First-principles data

Crystal, Case, Method, Remark, A_iso(¹¹⁵In) [MHz], Principal ¹¹⁵In hyperfine coupling constant of least magnitude [MHz], ¹¹⁵In A-tensor principal value (middle by absolute value) [MHz], Strongest principal hyperfine coupling to the indium-115 nucleus [MHz]
amorphous InGaZnO4 of low density (5.53 g/cm³), "In atom (neighbours O at 2.06, 2.15, 2.20, 2.22, 2.23 and 2.23 Å; nearest metal Zn at 3.07 Å; 5.24 Å from the defect) at an O vacancy holding one H (charge 0; as H on metal; the missing O was bonded to 2 In and 1 Zn; nearest metals Zn at 1.9 Å, In at 2.2 Å, In at 2.2 Å, In at 3.2 Å and Zn at 3.2 Å)", HSE06 on r2SCAN geometries, not checked against measurements; a learned potential made the glass; it may ionize in a larger cell; this method's Ga and In couplings were 30 to 70% too small in two measured radicals; the isotropic part lacks core polarization; this form is never the stable one in HSE06, 52.1, 51.2, 51.7, 53.4